{"formula": "Si", "case": "C at an interstitial site (Cᵢ), charge +1, spin 1/2, about C2v symmetry, nucleus: Si with 4 Si at 2.34 to 2.36 Å, 3.29 Å from the atom with the most spin, mean of 4 alike", "xc": "PBEsol on HSE06 geometries", "remark": "another electronic state than HSE06's; the isotropic part lacks core polarization", "isotropic ²⁹Si hyperfine coupling a [MHz]": -10.6, "axial ²⁹Si hyperfine coupling b (A∥ = a + 2b) [MHz]": -3.22}